Calculated properties

formula, symmetry, case, method, remark, result
zinc-blende carborundum, -, "Cu at the Si position, defect charge -1, spin magnetic moment 2 μB", HSE06 (partly with r2SCAN force constants) + T-matrix, "not checked against measurements; the defect's scattering is probably a little low; a charged defect's resonance can depend on the cell's size; leaves out scattering by the defect's spin or reorientation; rough, as its electronic state depends on the k-points", "lowest resonant phonon-scattering frequency (sharp or broad, from the scattering phase shifts) 3.5 THz"
Ti migration along the hcp Ru (11-22)[1-100] symmetric tilt GB, -, -, DFT (PBEsol), the same calculation in r2SCAN missed its lab check, segregation energy from its most stable site in bulk Ru (negative if bound) -0.30 eV
third transition state in the aqueous cleavage of the Si-N bond of Si(NHSiH3)2(NH2)-NHSiH3 (a cluster model of silicon nitride) by HF with HCl, -, "3 further explicit waters, etchant at 1 mol/L, its parts already together, associative path; at this point: Si-N breaks", ωB97M-V/SMD//B3LYP-D4, -, Si-N Wiberg bond order (bond to the leaving group) 0.10; intrinsic atomic orbital charge on the central Si 1.85 e; intrinsic atomic orbital charge on the leaving N -1.01 e
hydroxylated α-Al2O3(0001) surface (15.3 bridging OH nm⁻²), -, "reaction Co(CO)3(NO) → Co(CO)2(NO)* + CO (neutral ligand's displacement), in-plane supercell area 1.37 nm²", transition-state theory on r2SCAN+rVV10, not checked against measurements, "log10 of the rate constant of crossing the barrier in s⁻¹ (from the adsorbed state, 300 °C) 1.3; log10 of the rate constant of crossing the barrier in s⁻¹ (from the adsorbed state, 400 °C) 3.1"
indium gallium zinc oxide, P2/m, "Rh at the Ga position, Ga and Zn ordered in rows, charge -1, spin 1/2, about Cs symmetry, nucleus: Ga with 5 O at 1.92 to 1.98 Å, 3.1 Å from the atom with the most spin", DD-PBE0 on HSE06 geometries, -, quadrupole coupling eQVzz/h of ⁶⁹Ga -13.0 MHz; net spin on the atom (in its Voronoi cell) 0.000 electrons
aqueous reaction Si(OH)2NH(SiH2NH) (ring cluster model of silicon nitride) + HF with Si–N cleavage at Si(OH)2-NH, -, "3 extra explicit H2O, [etchant] = 1 M, direct route, no adduct", r2SCAN-D4/SMD//B3LYP-D4, this method missed its lab check; ωB97M-V's Si-N barriers are far below those from measured etch rates, "Gibbs energy barrier at 25 °C (largest rise from the reactants or any minimum reached first) 18.7 kJ/mol; log10 of the Eyring rate per bond in s⁻¹ (25 °C, 1 mol/L of etchant) 9.5"
"B_Si–H near the SiO2-on-Si(001) interface, model 2", -, at a depth of 2.8 Å in the Si from interface 1, r2SCAN meta-GGA, one site in one model; shallow levels aren't counted, stable charge with the Fermi level at the VBM of Si 0.00 e; stable charge with the Fermi level at the CBM of Si -1 e
hydrogen interstitial (H_i) in a-In-Ga-Zn-O with In:Ga:Zn = 2:1:2, -, S7 (161-atom structural model), r2SCAN + transition-state theory, "a learned potential made the glass; the activation energy is too high, to judge by measurements", "log10 of the defect's diffusivity in cm²/s (charge +1, at 100 °C) -17.0; log10 of the defect's diffusivity in cm²/s (charge +1, at 200 °C) -13.6; log10 of the defect's diffusivity in cm²/s (charge +1, at 300 °C) -11.4; log10 of the defect's diffusivity in cm²/s (charge +1, at 400 °C) -9.9"
O vacancy with added H and F near the interface of orthorhombic Hf0.5Zr0.5O2(100) on amorphous SiO2, -, "in orthorhombic Hf0.5Zr0.5O2, 0.3 Å from interface 1", HSE06 hybrid DFT, one site in one model; not checked against measurements, binding energy (positive if bound) relative to a free H atom and a free F atom (charge +2 before and after) 7.13 eV; binding energy (positive if bound) relative to a free H atom and a free F atom (charge +1 before and after) 6.92 eV; binding energy (positive if bound) relative to a free H atom and a free F atom (charge 0 before and after) 7.67 eV; binding energy (positive if bound) relative to a free H atom and a free F atom (charge -1 before and after) 7.52 eV; binding energy (positive if bound) relative to a free H atom and a free F atom (charge -2 before and after) 7.58 eV; binding energy (positive if bound) relative to a free H atom and a free F atom (Fermi level at the VBM of orthorhombic Hf0.5Zr0.5O2) 7.13 eV
"cleavage of the Si-C bond in SiF3-CH2NH2 by aqueous HF, a cluster model for as-deposited and plasma-treated low-k dielectrics", -, "3 additional explicit water molecules, 1 M etchant, associative mechanism", ωB97M-V/C-PCM//B3LYP-D4, this method missed its lab check, "Gibbs energy barrier at 25 °C (largest rise from the reactants or any minimum reached first, even off the path) 117.8 kJ/mol; log10 of the Eyring rate per bond in s⁻¹ (25 °C, 1 mol/L of etchant) -7.8"
"amorphous mixed oxide of indium, gallium and zinc in the atomic proportions 1:1:2", -, "O atom (bonded to 4 Zn; 3.77 Å from the defect) at an O vacancy holding one H (charge -1; as H on metal; the missing O was bonded to 2 In and 2 Zn; nearest metals Zn at 1.9 Å, In at 2.1 Å, Zn at 2.7 Å, In at 3.0 Å and Ga at 3.2 Å)", LAK on r2SCAN geometries, "such values missed their lab check; a learned potential made the glass; metals trap two of the electrons, and in HSE06 such forms are almost never as stable as charge +1", quadrupole coupling C_Q of ¹⁷O -1.88 MHz
adsorbed CH2CHCHCH2 on Rh(100), -, -, r2SCAN+rVV10//rev-vdW-DF2, the same calculation in rev-vdW-DF2 missed its lab check on binding energies, harmonic free energy of adsorption at 10 Pa (200 °C) -1.79 eV; harmonic free energy of adsorption at 10 Pa (300 °C) -1.51 eV; harmonic free energy of adsorption at 10 Pa (400 °C) -1.24 eV
beta-Si3N4, P63/m, "vacancy of Si next to interstitial H, net spin 1 μB at charge -2 and 0 μB at charge -3", r2SCAN meta-GGA, one charge is never the lowest (negative U); such values missed their lab check, emission width at 0 K (electron capture at charge -2) 0.56 eV; emission width at 0 K (hole capture at charge -3) 0.45 eV
zinc-blende cadmium(II) telluride, F-43m, O at the Te position, r2SCAN+rVV10 with HSE06 band edges, -, only stable charge 0.00 e
a free-standing (-111) film of 6 cation layers cut from monoclinic (P21/c) HfO2, -, "bare, doped with 2 Nd for Hf and 1 O vacancy per 44 Å² cell, dopants in the second cation layer", one-shot HSE06 on r2SCAN+rVV10 orbitals and geometries, not checked against measurements; includes a move of the O vacancy to the surface, solution energy (taking up hexagonal Nd2O3 and giving off monoclinic HfO2) 0.444 eV per Nd
gaseous Mg(OH)(OiPr), -, name: hydroxo(isopropoxo)magnesium, G0W0@ωB97X-D3(BJ)//ωB97X-D3(BJ), -, "binding energy of occupied level 1 (counted from the highest, with levels of like energy grouped) 9.7 eV"
one Pb atom on a substrate-free 1T-ZrS2 single layer with an isolated S vacancy in the upper atomic plane of S, -, adatom binding site reached from the lower side, r2SCAN+rVV10, -, Bader charge of Pb 1.04 e; shortest Pb-S distance 2.69 Å; shortest Pb-Zr distance 3.34 Å
hafnium zirconate, Pc, "Y–F complex (Y_Hf–F_O), polar orthorhombic phase, Hf and Zr in alternate (001) planes, charge -1, spin 1/2, on the O site with 1 Hf and 2 Zr at a mean 2.11 Å, about C1 symmetry, nucleus: Hf with 7 O at 2.06 to 2.23 Å, 3.39 Å from the atom with the most spin", PBEsol on HSE06 geometries, this charge is never the stable one, net spin on the atom (in its Voronoi cell) 0.023 electrons
reaction Zr(CH3)Cp2* → Zr(CH3)(Cp)* + (Cp)* on Al-terminated D023-ZrAl3(110), -, -, harmonic transition-state theory on RPBE//rev-vdW-DF2, "the barrier may be far too high, as the path may not begin at the reactant's lowest pose", "log10 of the forward rate constant in s⁻¹ (200 °C) 3.3; log10 of the forward rate constant in s⁻¹ (300 °C) 5.0; log10 of the forward rate constant in s⁻¹ (400 °C) 6.3; log10 of the backward rate constant in s⁻¹ (300 °C, per site at unit coverages) 0.8"
MoO2I* → MoOI* + O* on the Si-terminated Mo5Si3(110) surface, -, -, optB88-vdW//rev-vdW-DF2, this method puts whole depositions too far uphill, reaction energy (each species adsorbed separately) -0.45 eV
baddeleyite-type hafnium(IV) oxide, -, "Zr–Sc complex (Zr_Hf–Sc_Hf), charge 0, spin 1/2, about C1 symmetry, nucleus: O with 3 Hf at 2.03 to 2.16 Å, 2.76 Å from the atom with the most spin", HSE06 hybrid DFT, -, principal ¹⁷O hyperfine value (smallest in size) 0.42 MHz; principal ¹⁷O hyperfine value (middle in size) 0.82 MHz; principal ¹⁷O hyperfine value (largest in size) -26.9 MHz; core-polarization part of the isotropic ¹⁷O hyperfine coupling 7.68 MHz
cubic diamond (carbon), -, "H–Mg complex (H_i–Mg_C), μ_tot(q = +1) = 2 μB, μ_tot(q = 0) = 1 μB", HISS, such values missed their lab check, vertical emission energy if radiative (electron capture at charge +1) 4.37 eV; vertical photoionization energy (electron release from charge 0) 4.82 eV; vertical emission energy if radiative (hole capture at charge 0) 1.20 eV; vertical photoionization energy (hole release from charge +1) 1.65 eV
amorphous Na2Si2O5, -, "one H2O molecule, at one cell's bottleneck, in a ring of 4 Na, 2 Si and 6 O atoms, centred 1.45 Å from the nearest atom of the undisturbed glass, closest contact H to O 1.53 Å", transition-state theory on r2SCAN+rVV10, "not checked against measurements; a learned potential made the glass; bonds of the glass change; may hold only below about 10^-8 Pa; for the intact gas, which may also react with the glass; a lower path may be missing; uncertain by an order of magnitude or more; a real film may be far more permeable", "log10 of the permeability in mol/(m s Pa) (that cell's, dilute gas, 25 °C) -11.5"
H-occupied O vacancy in amorphous In-Sc oxide with In:Sc = 5:1, -, -, HSE06 hybrid DFT, "a learned potential made the glass; not checked against measurements; leaves out levels buried in the valence band; some of its traps are shallow in r2SCAN, and may ionise in a larger cell", standard deviation over sites of the filled Kohn-Sham defect level (charge -1) 0.34 eV